According to AM05, akimotoite (MgSiO3) [R-3] has an elastic constant C33 of 344 GPa, an elastic constant C44 of 99.0 GPa and an elastic constant C66 of 145 GPa. When MgSiO3 (R-3) is measured, the C33 is 382 GPa (ilmenite, single crystal), the C44 is 106 GPa (ilmenite, single crystal) and the C66 is 152 GPa (ilmenite, single crystal).